Calculated properties

At the DFT (r2SCAN) level, BaSiB2Se6 [P1, no. 1] shows a formation energy relative to the convex hull of 10 meV per atom, a cohesive energy of the solid of 4.20 eV atom⁻¹ and a ρ of 4.80 g/cm³. According to r²SCAN with spin–orbit coupling, 3R-WSe2 [R3m, no. 160] has a spin splitting of the valence band of 0.00 meV and a conduction-band spin splitting of 190 meV. At the DFT (r2SCAN) level, YZrZn10 [Pmmm, no. 47] shows a ⟨V_Bader⟩(Y) of 16.5 Å³, a ⟨V_Bader⟩(Zr) of 17.1 Å³ and a ⟨V_Bader⟩(Zn) of 15.8 Å³. At the r²SCAN+rVV10 shifted to the HSE06 gap level, K4Nb2OS10 [Pca2_1, no. 29] shows a na(589 nm) of 2.33, a RI at 589 nm (along b) of 2.45 and a RI at 589 nm (along c) of 2.45.